{"formula": "rhombohedral Ti3Al2", "sg": "R-3m, rhombohedral", "xc": "r²SCAN", "K0 [GPa]": 116}
{"formula": "rhombohedral NaBS2 (sodium metathioborate)", "sg": "R-3c, rhombohedral", "xc": "r2SCAN+rVV10", "K0 [GPa]": 25}
{"formula": "tetragonal BaZrO3 (barium zirconate)", "sg": "I4/mcm, tetragonal", "xc": "r2SCAN+rVV10", "K0 [GPa]": 162}
{"formula": "Cu24CoSn4W3S32", "sg": "I-42m", "xc": "r²SCAN", "K0 [GPa]": 79}
{"formula": "Ce2ZrN3", "sg": "Immm", "xc": "r²SCAN", "K0 [GPa]": 160}
{"formula": "triclinic FeIrSb4C6O6F26", "sg": "P1, triclinic", "xc": "r2SCAN+rVV10", "K0 [GPa]": 12}
{"formula": "NbWSeS3", "sg": "Pm", "xc": "r2SCAN+D4", "K0 [GPa]": 51}
{"formula": "orthorhombic Pd3Te2", "sg": "Cmcm, orthorhombic", "xc": "r2SCAN+rVV10", "K0 [GPa]": 122}